Relaxed structures from a DFT study of Nb at the Σ5 (210)[001] symmetric tilt grain boundary in fcc Rh

They can include metastable forms and reference structures, such as a clean host or a free molecule. Learned potentials proposed many of the starting structures, and made any amorphous part.

A periodic cell (NbRh149), relaxed in r2SCAN with the first 25 atoms held:
150
Lattice="9.5015 -4.2492 0 0 8.4984 0 0 0 26.248" pbc="T T T"
Rh 6.651 -1.635 1.146
Rh 0.95 2.614 1.146
Rh 4.751 2.614 1.146
Rh 8.551 2.614 1.146
Rh 2.85 6.863 1.146
Rh 8.551 -3.368 1.787
Rh 2.85 0.881 1.787
Rh 6.651 0.881 1.787
Rh 0.95 5.13 1.787
Rh 4.751 5.13 1.787
Rh 8.551 -3.421 24.378
Rh 2.85 0.828 24.378
Rh 6.651 0.828 24.378
Rh 0.95 5.077 24.378
Rh 4.751 5.077 24.378
Rh 6.651 -1.704 25.025
Rh 0.95 2.545 25.025
Rh 4.751 2.545 25.025
Rh 8.551 2.545 25.025
Rh 2.85 6.794 25.025
Rh 0.95 0.021 26.214
Rh 4.751 0.021 26.214
Rh 8.551 0.021 26.214
Rh 2.85 4.27 26.214
Rh 6.651 4.27 26.214
Rh 4.751 -0.815 2.691
Rh 8.551 -0.815 2.692
Rh 2.851 3.434 2.691
Rh 6.652 3.433 2.693
Rh 0.95 7.682 2.693
Rh 6.651 -2.536 3.577
Rh 0.95 1.713 3.577
Rh 4.75 1.713 3.577
Rh 8.551 1.712 3.58
Rh 2.85 5.963 3.577
Rh 2.85 0.03 4.376
Rh 6.65 0.03 4.377
Rh 0.951 4.28 4.377
Rh 4.75 4.279 4.376
Rh 8.551 4.28 4.377
Rh 4.751 -1.672 5.245
Rh 8.551 -1.672 5.245
Rh 2.849 2.577 5.245
Rh 6.65 2.576 5.247
Rh 0.95 6.826 5.247
Rh 0.951 0.883 6.124
Rh 4.751 0.883 6.125
Rh 8.551 0.883 6.126
Rh 2.85 5.133 6.125
Rh 6.651 5.132 6.124
Rh 2.851 -0.804 6.909
Rh 6.652 -0.805 6.913
Rh 0.949 3.445 6.912
Rh 4.749 3.445 6.909
Rh 8.551 3.444 6.91
Rh 8.552 -2.5 7.793
Rh 2.851 1.747 7.793
Rh 6.652 1.748 7.795
Rh 0.95 5.997 7.795
Rh 4.751 5.996 7.793
Rh 0.95 0.046 8.661
Rh 4.754 0.045 8.66
Rh 8.552 0.047 8.669
Rh 2.848 4.294 8.66
Rh 6.652 4.296 8.661
Rh 6.655 -1.634 9.459
Rh 0.946 2.615 9.459
Rh 4.753 2.611 9.453
Rh 8.551 2.611 9.459
Rh 2.849 6.86 9.453
Rh 8.551 -3.359 10.345
Rh 2.848 0.883 10.343
Rh 4.753 5.133 10.343
Rh 6.648 0.888 10.357
Rh 0.952 5.137 10.357
Rh 4.761 -0.813 11.24
Rh 2.841 3.436 11.239
Rh 8.551 -0.809 11.301
Rh 6.649 3.433 11.252
Rh 0.952 7.682 11.253
Rh 6.649 -2.539 11.892
Rh 0.953 1.71 11.892
Rh 4.733 1.73 11.896
Rh 8.551 1.735 11.903
Rh 2.868 5.98 11.896
Rh 2.88 -0.036 13.062
Rh 6.612 -0.016 13.109
Rh 0.992 4.234 13.109
Rh 4.723 4.211 13.063
Rh 8.552 4.319 13.074
Rh 6.612 -2.621 14.267
Rh 0.988 1.627 14.267
Rh 4.738 1.635 14.274
Rh 8.55 1.681 14.262
Rh 2.862 5.884 14.274
Nb 8.552 -0.887 14.741
Rh 4.745 -0.881 14.922
Rh 2.857 3.369 14.922
Rh 6.638 3.369 14.908
Rh 0.964 7.617 14.909
Rh 8.551 -3.436 15.814
Rh 2.859 0.818 15.839
Rh 6.662 0.799 15.8
Rh 0.938 5.049 15.8
Rh 4.742 5.067 15.839
Rh 6.658 -1.716 16.701
Rh 0.942 2.534 16.701
Rh 8.551 2.506 16.704
Rh 4.738 2.552 16.71
Rh 2.863 6.801 16.711
Rh 0.948 -0.034 17.498
Rh 4.761 -0.031 17.51
Rh 8.552 -0.043 17.473
Rh 2.841 4.218 17.51
Rh 6.654 4.216 17.498
Rh 8.551 -2.575 18.364
Rh 2.863 1.668 18.39
Rh 6.654 1.667 18.366
Rh 0.947 5.916 18.366
Rh 4.737 5.918 18.39
Rh 6.658 -0.879 19.245
Rh 0.943 3.371 19.244
Rh 2.848 -0.878 19.257
Rh 4.752 3.371 19.257
Rh 8.551 3.367 19.252
Rh 0.948 0.811 20.035
Rh 4.756 0.809 20.037
Rh 2.845 5.058 20.037
Rh 6.654 5.061 20.035
Rh 8.552 0.817 20.063
Rh 4.752 -1.74 20.924
Rh 8.551 -1.737 20.919
Rh 2.849 2.509 20.924
Rh 6.65 2.511 20.922
Rh 0.951 6.76 20.923
Rh 2.851 -0.036 21.791
Rh 6.649 -0.036 21.79
Rh 0.952 4.213 21.79
Rh 4.75 4.213 21.791
Rh 8.551 4.215 21.789
Rh 6.651 -2.6 22.585
Rh 0.951 1.649 22.585
Rh 4.752 1.648 22.587
Rh 8.552 1.649 22.588
Rh 2.85 5.897 22.587
Rh 4.75 -0.873 23.477
Rh 8.552 -0.875 23.477
Rh 2.852 3.376 23.476
Rh 6.651 3.377 23.476
Rh 0.951 7.626 23.476

A periodic cell (NbRh149), relaxed in r2SCAN with the first 25 atoms held:
150
Lattice="9.5015 -4.2492 0 0 8.4984 0 0 0 26.248" pbc="T T T"
Rh 6.651 -1.635 1.146
Rh 0.95 2.614 1.146
Rh 4.751 2.614 1.146
Rh 8.551 2.614 1.146
Rh 2.85 6.863 1.146
Rh 8.551 -3.368 1.787
Rh 2.85 0.881 1.787
Rh 6.651 0.881 1.787
Rh 0.95 5.13 1.787
Rh 4.751 5.13 1.787
Rh 8.551 -3.421 24.378
Rh 2.85 0.828 24.378
Rh 6.651 0.828 24.378
Rh 0.95 5.077 24.378
Rh 4.751 5.077 24.378
Rh 6.651 -1.704 25.025
Rh 0.95 2.545 25.025
Rh 4.751 2.545 25.025
Rh 8.551 2.545 25.025
Rh 2.85 6.794 25.025
Rh 0.95 0.021 26.214
Rh 4.751 0.021 26.214
Rh 8.551 0.021 26.214
Rh 2.85 4.27 26.214
Rh 6.651 4.27 26.214
Rh 4.751 -0.82 2.691
Rh 8.552 -0.822 2.691
Rh 2.851 3.429 2.691
Rh 6.65 3.43 2.691
Rh 0.951 7.679 2.691
Rh 6.651 -2.543 3.577
Rh 0.95 1.706 3.577
Rh 4.751 1.705 3.576
Rh 8.551 1.705 3.574
Rh 2.849 5.954 3.576
Rh 2.851 0.02 4.376
Rh 6.648 0.019 4.377
Rh 0.952 4.269 4.377
Rh 4.75 4.269 4.376
Rh 8.551 4.27 4.378
Rh 4.752 -1.688 5.243
Rh 8.551 -1.684 5.248
Rh 2.848 2.562 5.243
Rh 6.649 2.563 5.245
Rh 0.951 6.812 5.244
Rh 0.948 0.866 6.127
Rh 4.756 0.862 6.126
Rh 8.552 0.871 6.099
Rh 2.845 5.112 6.126
Rh 6.653 5.115 6.128
Rh 2.848 -0.826 6.908
Rh 6.658 -0.827 6.92
Rh 0.943 3.423 6.92
Rh 4.752 3.423 6.908
Rh 8.551 3.419 6.912
Rh 8.552 -2.525 7.801
Rh 2.864 1.717 7.776
Rh 6.654 1.715 7.799
Rh 0.948 5.965 7.799
Rh 4.737 5.966 7.776
Rh 0.947 0.014 8.666
Rh 4.76 0.017 8.656
Rh 8.552 0.004 8.693
Rh 2.841 4.266 8.656
Rh 6.654 4.264 8.666
Rh 6.659 -1.668 9.463
Rh 0.942 2.58 9.463
Rh 4.738 2.599 9.453
Rh 8.551 2.551 9.459
Rh 2.863 6.848 9.453
Rh 8.551 -3.393 10.349
Rh 2.858 0.862 10.325
Rh 4.743 5.111 10.325
Rh 6.661 0.844 10.367
Rh 0.939 5.093 10.366
Rh 4.744 -0.842 11.243
Rh 2.857 3.407 11.243
Rh 6.637 3.408 11.254
Rh 0.964 7.658 11.254
Nb 8.552 -0.849 11.411
Rh 6.616 -2.574 11.903
Rh 0.985 1.675 11.902
Rh 4.737 1.681 11.895
Rh 8.552 1.73 11.906
Rh 2.864 5.929 11.895
Rh 2.878 -0.043 13.115
Rh 6.612 -0.015 13.064
Rh 0.99 4.235 13.063
Rh 4.725 4.206 13.115
Rh 8.553 4.32 13.095
Rh 6.644 -2.587 14.279
Rh 0.955 1.662 14.279
Rh 4.732 1.684 14.274
Rh 8.55 1.681 14.266
Rh 2.868 5.934 14.274
Rh 4.762 -0.852 14.926
Rh 8.552 -0.851 14.864
Rh 2.84 3.397 14.925
Rh 6.652 3.393 14.911
Rh 0.951 7.642 14.912
Rh 8.551 -3.402 15.819
Rh 2.848 0.839 15.823
Rh 6.648 0.844 15.81
Rh 0.952 5.093 15.81
Rh 4.752 5.088 15.823
Rh 6.654 -1.681 16.706
Rh 0.946 2.568 16.707
Rh 4.752 2.564 16.712
Rh 8.551 2.563 16.705
Rh 2.849 6.813 16.713
Rh 0.949 -0.002 17.504
Rh 4.753 -0.004 17.506
Rh 8.552 -0.002 17.496
Rh 2.848 4.246 17.506
Rh 6.652 4.247 17.504
Rh 8.551 -2.55 18.374
Rh 2.85 1.697 18.374
Rh 6.651 1.698 18.371
Rh 0.949 5.948 18.371
Rh 4.751 5.947 18.374
Rh 2.851 -0.857 19.257
Rh 6.652 -0.857 19.253
Rh 0.949 3.392 19.253
Rh 4.749 3.392 19.257
Rh 8.551 3.392 19.254
Rh 0.951 0.828 20.039
Rh 4.751 0.829 20.038
Rh 8.551 0.828 20.037
Rh 2.85 5.078 20.038
Rh 6.651 5.077 20.039
Rh 4.751 -1.726 20.923
Rh 8.551 -1.725 20.922
Rh 2.85 2.524 20.923
Rh 6.651 2.523 20.92
Rh 0.951 6.772 20.92
Rh 2.85 -0.026 21.791
Rh 6.65 -0.026 21.791
Rh 0.951 4.223 21.791
Rh 4.75 4.223 21.791
Rh 8.551 4.224 21.791
Rh 6.651 -2.593 22.585
Rh 0.951 1.656 22.585
Rh 4.751 1.656 22.586
Rh 8.552 1.655 22.583
Rh 2.85 5.905 22.586
Rh 4.751 -0.869 23.476
Rh 8.552 -0.869 23.476
Rh 2.851 3.381 23.476
Rh 6.652 3.379 23.474
Rh 0.95 7.629 23.475

A periodic cell (NbRh149), relaxed in r2SCAN with the first 25 atoms held:
150
Lattice="9.5015 -4.2492 0 0 8.4984 0 0 0 26.248" pbc="T T T"
Rh 6.651 -1.635 1.146
Rh 0.95 2.614 1.146
Rh 4.751 2.614 1.146
Rh 8.551 2.614 1.146
Rh 2.85 6.863 1.146
Rh 8.551 -3.368 1.787
Rh 2.85 0.881 1.787
Rh 6.651 0.881 1.787
Rh 0.95 5.13 1.787
Rh 4.751 5.13 1.787
Rh 8.551 -3.421 24.378
Rh 2.85 0.828 24.378
Rh 6.651 0.828 24.378
Rh 0.95 5.077 24.378
Rh 4.751 5.077 24.378
Rh 6.651 -1.704 25.025
Rh 0.95 2.545 25.025
Rh 4.751 2.545 25.025
Rh 8.551 2.545 25.025
Rh 2.85 6.794 25.025
Rh 0.95 0.021 26.214
Rh 4.751 0.021 26.214
Rh 8.551 0.021 26.214
Rh 2.85 4.27 26.214
Rh 6.651 4.27 26.214
Rh 4.75 -0.818 2.69
Rh 8.551 -0.818 2.691
Rh 2.851 3.431 2.691
Rh 6.651 3.431 2.691
Rh 0.95 7.679 2.695
Rh 6.65 -2.54 3.575
Rh 0.95 1.709 3.577
Rh 4.751 1.709 3.575
Rh 8.55 1.708 3.577
Rh 2.851 5.957 3.576
Rh 2.85 0.026 4.374
Rh 6.649 0.024 4.375
Rh 0.95 4.273 4.373
Rh 4.752 4.273 4.374
Rh 8.55 4.275 4.375
Rh 4.75 -1.68 5.243
Rh 8.551 -1.68 5.245
Rh 2.85 2.569 5.245
Rh 6.651 2.569 5.242
Rh 0.95 6.819 5.243
Rh 0.95 0.875 6.124
Rh 4.751 0.874 6.121
Rh 8.549 0.874 6.123
Rh 2.853 5.123 6.123
Rh 6.651 5.123 6.121
Rh 2.85 -0.815 6.906
Rh 6.651 -0.818 6.908
Rh 0.95 3.437 6.912
Rh 4.75 3.432 6.908
Rh 8.551 3.435 6.907
Rh 8.553 -2.514 7.795
Rh 2.849 1.735 7.795
Rh 6.657 1.732 7.79
Rh 0.95 5.991 7.775
Rh 4.745 5.981 7.79
Rh 0.95 0.029 8.665
Rh 4.75 0.031 8.653
Rh 8.554 0.029 8.661
Rh 2.848 4.279 8.661
Rh 6.652 4.28 8.653
Rh 6.636 -1.661 9.441
Rh 4.766 2.588 9.441
Rh 0.95 2.603 9.464
Rh 8.553 2.594 9.456
Rh 2.848 6.843 9.456
Rh 8.549 -3.382 10.35
Rh 2.853 0.868 10.349
Rh 6.655 0.864 10.34
Rh 4.746 5.113 10.34
Rh 0.95 5.115 10.38
Rh 4.775 -0.814 11.239
Rh 6.627 3.436 11.239
Rh 0.95 7.632 11.249
Rh 8.567 -0.839 11.272
Rh 2.835 3.41 11.271
Rh 6.646 -2.546 11.897
Rh 0.95 1.686 11.892
Rh 4.756 1.703 11.897
Rh 8.531 1.71 11.892
Rh 2.87 5.959 11.891
Rh 2.856 -0.016 13.088
Rh 6.662 0.001 13.086
Nb 0.951 4.219 13.085
Rh 8.548 4.236 13.089
Rh 4.741 4.25 13.087
Rh 6.646 -2.593 14.273
Rh 0.95 1.641 14.275
Rh 4.754 1.656 14.272
Rh 8.533 1.666 14.278
Rh 2.868 5.916 14.277
Rh 4.777 -0.852 14.925
Rh 8.569 -0.876 14.889
Rh 2.834 3.373 14.89
Rh 6.626 3.397 14.926
Rh 0.951 7.596 14.916
Rh 8.549 -3.423 15.815
Rh 2.852 0.826 15.816
Rh 6.655 0.821 15.825
Rh 0.95 5.074 15.789
Rh 4.745 5.071 15.825
Rh 6.636 -1.708 16.723
Rh 4.765 2.542 16.723
Rh 8.553 2.548 16.709
Rh 0.949 2.557 16.7
Rh 2.848 6.798 16.709
Rh 0.95 -0.017 17.501
Rh 4.75 -0.016 17.512
Rh 8.554 -0.018 17.503
Rh 2.848 4.231 17.504
Rh 6.652 4.233 17.512
Rh 8.553 -2.562 18.372
Rh 2.849 1.687 18.372
Rh 6.657 1.684 18.376
Rh 0.95 5.944 18.393
Rh 4.744 5.933 18.376
Rh 2.851 -0.866 19.259
Rh 6.651 -0.869 19.257
Rh 0.95 3.385 19.252
Rh 4.75 3.38 19.257
Rh 8.551 3.384 19.259
Rh 0.95 0.822 20.039
Rh 4.751 0.82 20.042
Rh 8.549 0.82 20.039
Rh 2.853 5.07 20.04
Rh 6.651 5.069 20.042
Rh 4.751 -1.732 20.925
Rh 8.551 -1.732 20.922
Rh 2.851 2.518 20.922
Rh 6.651 2.518 20.925
Rh 0.95 6.766 20.925
Rh 2.851 -0.029 21.793
Rh 6.65 -0.031 21.793
Rh 0.95 4.217 21.794
Rh 4.752 4.218 21.793
Rh 8.551 4.22 21.793
Rh 6.651 -2.597 22.588
Rh 0.95 1.653 22.586
Rh 4.752 1.653 22.588
Rh 8.551 1.651 22.586
Rh 2.852 5.901 22.586
Rh 4.751 -0.871 23.477
Rh 8.551 -0.871 23.477
Rh 2.851 3.378 23.477
Rh 6.652 3.378 23.476
Rh 0.95 7.626 23.472

A periodic cell (NbRh149), relaxed in r2SCAN with the first 25 atoms held:
150
Lattice="9.5015 -4.2492 0 0 8.4984 0 0 0 26.248" pbc="T T T"
Rh 6.651 -1.635 1.146
Rh 0.95 2.614 1.146
Rh 4.751 2.614 1.146
Rh 8.551 2.614 1.146
Rh 2.85 6.863 1.146
Rh 8.551 -3.368 1.787
Rh 2.85 0.881 1.787
Rh 6.651 0.881 1.787
Rh 0.95 5.13 1.787
Rh 4.751 5.13 1.787
Rh 8.551 -3.421 24.378
Rh 2.85 0.828 24.378
Rh 6.651 0.828 24.378
Rh 0.95 5.077 24.378
Rh 4.751 5.077 24.378
Rh 6.651 -1.704 25.025
Rh 0.95 2.545 25.025
Rh 4.751 2.545 25.025
Rh 8.551 2.545 25.025
Rh 2.85 6.794 25.025
Rh 0.95 0.021 26.214
Rh 4.751 0.021 26.214
Rh 8.551 0.021 26.214
Rh 2.85 4.27 26.214
Rh 6.651 4.27 26.214
Rh 4.751 -0.819 2.691
Rh 8.551 -0.818 2.691
Rh 2.851 3.43 2.691
Rh 6.651 3.431 2.692
Rh 0.951 7.679 2.692
Rh 6.651 -2.542 3.576
Rh 0.95 1.707 3.576
Rh 4.75 1.707 3.576
Rh 8.551 1.708 3.576
Rh 2.85 5.956 3.576
Rh 2.85 0.022 4.375
Rh 6.651 0.023 4.375
Rh 0.95 4.272 4.375
Rh 4.75 4.272 4.375
Rh 8.55 4.272 4.375
Rh 4.75 -1.682 5.245
Rh 8.551 -1.683 5.243
Rh 2.85 2.567 5.242
Rh 6.65 2.567 5.243
Rh 0.949 6.816 5.245
Rh 0.95 0.87 6.122
Rh 4.751 0.87 6.122
Rh 8.552 0.871 6.122
Rh 2.851 5.121 6.123
Rh 6.65 5.12 6.122
Rh 2.85 -0.819 6.911
Rh 6.651 -0.819 6.908
Rh 0.951 3.43 6.908
Rh 4.749 3.43 6.908
Rh 8.551 3.43 6.908
Rh 8.552 -2.518 7.789
Rh 2.851 1.732 7.787
Rh 6.652 1.731 7.789
Rh 0.949 5.981 7.792
Rh 4.752 5.981 7.792
Rh 0.948 0.026 8.658
Rh 4.753 0.026 8.658
Rh 8.551 0.026 8.659
Rh 2.85 4.279 8.658
Rh 6.651 4.276 8.659
Rh 0.949 2.595 9.449
Rh 4.751 2.596 9.449
Rh 6.654 -1.658 9.455
Rh 8.548 2.591 9.455
Rh 2.85 6.842 9.457
Rh 8.549 -3.383 10.344
Rh 2.85 0.861 10.336
Rh 6.653 0.865 10.344
Rh 0.946 5.115 10.347
Rh 4.754 5.115 10.347
Rh 8.556 -0.836 11.248
Rh 2.851 3.409 11.245
Rh 6.646 3.413 11.248
Rh 4.757 -0.837 11.252
Rh 0.944 7.662 11.252
Rh 6.649 -2.547 11.897
Rh 0.96 1.687 11.873
Rh 4.741 1.686 11.873
Rh 8.553 1.702 11.897
Rh 2.85 5.926 11.889
Rh 2.851 -0.021 13.042
Rh 6.66 -0.019 13.083
Rh 0.944 4.241 13.084
Rh 4.759 4.241 13.085
Rh 8.545 4.229 13.083
Rh 0.908 1.684 14.246
Rh 4.793 1.686 14.246
Rh 6.686 -2.623 14.268
Rh 8.515 1.627 14.268
Rh 2.85 5.968 14.254
Rh 4.767 -0.851 14.901
Rh 8.539 -0.862 14.931
Rh 2.85 3.404 14.894
Rh 6.664 3.387 14.932
Rh 0.935 7.648 14.902
Nb 2.852 0.821 15.728
Rh 8.569 -3.418 15.828
Rh 6.633 0.83 15.828
Rh 0.953 5.086 15.807
Rh 4.747 5.086 15.808
Rh 6.652 -1.696 16.702
Rh 0.96 2.553 16.699
Rh 4.739 2.553 16.699
Rh 8.55 2.554 16.702
Rh 2.85 6.81 16.698
Rh 0.953 -0.013 17.505
Rh 4.748 -0.014 17.505
Rh 8.534 0.008 17.512
Rh 2.85 4.208 17.503
Rh 6.669 4.258 17.512
Rh 8.558 -2.557 18.374
Rh 2.851 1.683 18.361
Rh 6.645 1.693 18.374
Rh 0.953 5.935 18.366
Rh 4.748 5.936 18.366
Rh 2.85 -0.86 19.249
Rh 6.665 -0.873 19.267
Rh 0.949 3.38 19.251
Rh 4.751 3.381 19.251
Rh 8.536 3.376 19.267
Rh 0.951 0.821 20.039
Rh 4.75 0.822 20.039
Rh 8.552 0.824 20.043
Rh 2.851 5.069 20.032
Rh 6.651 5.073 20.043
Rh 4.75 -1.73 20.918
Rh 8.554 -1.731 20.921
Rh 2.85 2.527 20.946
Rh 6.648 2.518 20.921
Rh 0.951 6.769 20.918
Rh 2.85 -0.025 21.788
Rh 6.651 -0.031 21.795
Rh 0.949 4.221 21.789
Rh 4.752 4.222 21.79
Rh 8.551 4.218 21.795
Rh 6.65 -2.595 22.588
Rh 0.946 1.654 22.587
Rh 4.756 1.654 22.587
Rh 8.553 1.654 22.588
Rh 2.851 5.904 22.584
Rh 4.751 -0.87 23.475
Rh 8.553 -0.869 23.477
Rh 2.851 3.379 23.475
Rh 6.65 3.38 23.476
Rh 0.95 7.628 23.475

A periodic cell (NbRh149), relaxed in r2SCAN with the first 25 atoms held:
150
Lattice="9.5015 -4.2492 0 0 8.4984 0 0 0 26.248" pbc="T T T"
Rh 6.651 -1.635 1.146
Rh 0.95 2.614 1.146
Rh 4.751 2.614 1.146
Rh 8.551 2.614 1.146
Rh 2.85 6.863 1.146
Rh 8.551 -3.368 1.787
Rh 2.85 0.881 1.787
Rh 6.651 0.881 1.787
Rh 0.95 5.13 1.787
Rh 4.751 5.13 1.787
Rh 8.551 -3.421 24.378
Rh 2.85 0.828 24.378
Rh 6.651 0.828 24.378
Rh 0.95 5.077 24.378
Rh 4.751 5.077 24.378
Rh 6.651 -1.704 25.025
Rh 0.95 2.545 25.025
Rh 4.751 2.545 25.025
Rh 8.551 2.545 25.025
Rh 2.85 6.794 25.025
Rh 0.95 0.021 26.214
Rh 4.751 0.021 26.214
Rh 8.551 0.021 26.214
Rh 2.85 4.27 26.214
Rh 6.651 4.27 26.214
Rh 4.751 -0.816 2.692
Rh 8.553 -0.816 2.69
Rh 2.851 3.432 2.692
Rh 6.65 3.433 2.691
Rh 0.95 7.682 2.693
Rh 6.65 -2.538 3.575
Rh 0.945 1.71 3.575
Rh 4.755 1.711 3.576
Rh 8.552 1.711 3.575
Rh 2.85 5.961 3.579
Rh 2.85 0.031 4.379
Rh 6.651 0.025 4.372
Rh 0.949 4.277 4.378
Rh 4.751 4.277 4.378
Rh 8.55 4.274 4.372
Rh 4.749 -1.676 5.25
Rh 8.553 -1.678 5.247
Rh 2.85 2.58 5.221
Rh 6.647 2.571 5.247
Rh 0.95 6.822 5.25
Rh 0.952 0.876 6.124
Rh 4.75 0.877 6.124
Rh 8.552 0.879 6.12
Rh 2.85 5.123 6.131
Rh 6.651 5.128 6.12
Rh 2.85 -0.807 6.916
Rh 6.665 -0.821 6.897
Rh 0.949 3.433 6.914
Rh 4.751 3.433 6.914
Rh 8.537 3.429 6.897
Rh 8.559 -2.507 7.792
Rh 2.851 1.733 7.807
Rh 6.645 1.743 7.792
Rh 0.954 5.986 7.801
Rh 4.748 5.986 7.8
Rh 0.954 0.036 8.661
Rh 4.747 0.035 8.66
Rh 8.534 0.057 8.653
Rh 2.85 4.257 8.663
Rh 6.668 4.306 8.652
Rh 6.652 -1.647 9.461
Rh 0.962 2.6 9.466
Rh 4.739 2.6 9.466
Rh 8.551 2.602 9.461
Rh 2.85 6.857 9.467
Rh 8.568 -3.374 10.336
Rh 6.633 0.874 10.335
Nb 2.851 0.869 10.443
Rh 0.951 5.131 10.358
Rh 4.749 5.13 10.357
Rh 8.538 -0.82 11.232
Rh 6.664 3.429 11.231
Rh 4.765 -0.81 11.262
Rh 2.85 3.445 11.271
Rh 0.935 7.688 11.262
Rh 6.689 -2.573 11.9
Rh 0.904 1.731 11.924
Rh 4.798 1.732 11.925
Rh 8.513 1.676 11.9
Rh 2.851 6.015 11.916
Rh 2.851 -0.023 13.129
Rh 6.659 -0.018 13.093
Rh 0.942 4.246 13.092
Rh 4.761 4.245 13.092
Rh 8.544 4.231 13.092
Rh 6.649 -2.597 14.273
Rh 0.956 1.637 14.295
Rh 4.742 1.637 14.295
Rh 8.551 1.652 14.273
Rh 2.849 5.876 14.278
Rh 4.756 -0.879 14.91
Rh 8.556 -0.877 14.916
Rh 2.851 3.367 14.917
Rh 6.647 3.372 14.916
Rh 0.946 7.62 14.91
Rh 8.548 -3.428 15.823
Rh 2.849 0.817 15.828
Rh 6.653 0.821 15.822
Rh 0.946 5.07 15.817
Rh 4.753 5.071 15.817
Rh 6.653 -1.706 16.709
Rh 0.949 2.547 16.714
Rh 4.75 2.547 16.714
Rh 8.548 2.543 16.709
Rh 2.85 6.792 16.705
Rh 0.948 -0.024 17.507
Rh 4.752 -0.023 17.506
Rh 8.552 -0.023 17.506
Rh 2.85 4.229 17.506
Rh 6.651 4.226 17.506
Rh 8.551 -2.569 18.377
Rh 2.85 1.682 18.378
Rh 6.65 1.681 18.377
Rh 0.949 5.93 18.374
Rh 4.751 5.93 18.374
Rh 2.85 -0.873 19.253
Rh 6.651 -0.873 19.257
Rh 0.951 3.377 19.257
Rh 4.749 3.377 19.256
Rh 8.55 3.376 19.257
Rh 0.95 0.815 20.04
Rh 4.751 0.815 20.04
Rh 8.552 0.815 20.041
Rh 2.85 5.065 20.04
Rh 6.65 5.065 20.04
Rh 4.751 -1.736 20.922
Rh 8.552 -1.736 20.924
Rh 2.85 2.513 20.925
Rh 6.65 2.513 20.924
Rh 0.95 6.763 20.923
Rh 2.85 -0.034 21.792
Rh 6.651 -0.034 21.792
Rh 0.95 4.216 21.792
Rh 4.75 4.216 21.792
Rh 8.551 4.216 21.792
Rh 6.651 -2.599 22.587
Rh 0.95 1.649 22.586
Rh 4.751 1.65 22.586
Rh 8.551 1.65 22.587
Rh 2.851 5.899 22.586
Rh 4.751 -0.873 23.476
Rh 8.552 -0.872 23.476
Rh 2.851 3.377 23.476
Rh 6.651 3.377 23.476
Rh 0.95 7.625 23.476
